Fe$_{4}$Co$_{3}$Ni [Cmmm, no. 65] by DFT-PBEsol => enthalpy of formation 0.01 eV/atom
Bi4Sb [I4/mmm] by PBE+D3 => enthalpy of formation 0.18 eV/atom
PtCdSi [F$\bar{4}$3m, no. 216] by SevenNet-l3i5 (machine-learned potential) => enthalpy of formation -0.17 eV/atom
Cr4ZrMo3N8 [Cm] by DFT-r2SCAN (remark: doubtful: it includes the strain energy of another functional's geometry) => enthalpy of formation -0.57 eV/atom
LiAu [P2/m] by DFT-PBEsol => enthalpy of formation -0.43 eV/atom
Li$_{2}$IrMoO$_{6}$ [R$\bar{3}$, no. 148] by DFT-PBE => enthalpy of formation -1.64 eV/atom
Mg$_{2}$SnPBr$_{3}$ [P4/mmm, no. 123] by DFT (LDA) => enthalpy of formation -1.01 eV/atom
SnSiO4 [P63mc] by DFT-PBEsol => enthalpy of formation -1.98 eV/atom
W$_{3}$TiS$_{5}$Se$_{3}$ [P3m1, no. 156] by rev-vdW-DF2 => enthalpy of formation -0.89 eV/atom
Pb$_{2}$ZrGeO$_{6}$ [Amm2, no. 38] by optB86b-vdW (remark: doubtful: it includes the strain energy of another functional's geometry) => enthalpy of formation -2.15 eV/atom
ordered InAs$_{0.5}$Sb$_{0.5}$ [P$\bar{4}$m2, no. 115] by DFT-PBE => enthalpy of formation -0.16 eV/atom
Al$_{3}$PAs$_{2}$ [Imm2, no. 44] by DFT (LDA) => enthalpy of formation -0.54 eV/atom
Na3Au3Sb2 [R-3m] by MACE-MPA-0 (machine-learned potential) => enthalpy of formation -0.37 eV/atom
HfZrTi$_{4}$N$_{6}$ [C2/m, no. 12] by DFT-PBEsol => enthalpy of formation -1.88 eV/atom
Ba$_{2}$BiTaO$_{6}$ [P4/mmm, no. 123] by revPBE (remark: doubtful: it includes the strain energy of another functional's geometry) => enthalpy of formation -2.19 eV/atom
MnFe$_{2}$Pt$_{4}$Ni$_{5}$ [Pmm2, no. 25] by DFT-PBEsol => enthalpy of formation -0.17 eV/atom
LiYMnO$_{4}$ [Pnma, no. 62] by PBE+U => enthalpy of formation -2.59 eV/atom
ordered ZrSe$_{0.5}$Te$_{1.5}$ [P$\bar{3}$m1, no. 164] by PBE+D3(BJ) => enthalpy of formation -0.88 eV/atom
GdFeB$_{4}$ [Pbam, no. 55] by PBE+U => enthalpy of formation -0.55 eV/atom
LiPb$_{2}$ReO$_{6}$ [Fm$\bar{3}$m, no. 225] by DFT-r2SCAN => enthalpy of formation -1.65 eV/atom
LiMgPdCd [F-43m] by DFT-r2SCAN => enthalpy of formation -0.46 eV/atom
FeSi-type RuSi [P213] by DFT-PBEsol => enthalpy of formation -0.70 eV/atom [measured: RuSi (phase not stated): formation enthalpy -15.9 kcal/mol (298 K)]
LiBiHf2O6 [P4/mmm] by DFT-PBE => enthalpy of formation -2.52 eV/atom
HfAu [Pm$\bar{3}$m, no. 221] by DFT-PBE => enthalpy of formation -0.43 eV/atom
AgSb$_{2}$Au [Cmmm, no. 65] by DFT (LDA) => enthalpy of formation 0.23 eV/atom
TiVSi$_{2}$ [Cmmm, no. 65] by rVV10 (remark: doubtful: it includes the strain energy of another functional's geometry) => enthalpy of formation -0.31 eV/atom
La5ScO9 [R3] by LAK (remark: doubtful: it includes the strain energy of another functional's geometry) => enthalpy of formation -3.77 eV/atom
InGe$_{2}$SbTe$_{5}$ [P3m1, no. 156] by rev-vdW-DF2 => enthalpy of formation -0.15 eV/atom
BAl3C3 [P63/mmc] by DFT-PBEsol => enthalpy of formation 0.64 eV/atom
NaCl-type SnSb by DFT-PBEsol => enthalpy of formation -0.03 eV/atom
ScSi$_{2}$TaO$_{8}$ [I$\bar{4}$, no. 82] by DFT (LDA) (remark: doubtful: it includes the strain energy of another functional's geometry) => enthalpy of formation -3.50 eV/atom
Pb2SnHf3O9 [P4/mmm] by PW91 (remark: doubtful: it includes the strain energy of another functional's geometry) => enthalpy of formation -2.59 eV/atom